{"formula": "sapphire (aluminum oxide)", "case": "substitutional iridium impurity at the aluminum site (Ir_Al), charge -3, spin 1/2, about C1 symmetry, nucleus: Ir with 3 O at 1.98 to 2.25 Å, part of the defect and with the most spin", "xc": "DD-PBE0 on HSE06 geometries", "remark": "transition-metal guests' couplings missed their lab check; this charge is never the stable one; much of the isotropic part may be the PAW potential's error; the PAW potential made test molecules' isotropic parts too large; the orbital term is left out, and may be large; the isotropic part lacks core polarization", "¹⁹³Ir isotropic hyperfine parameter a [MHz]": 255}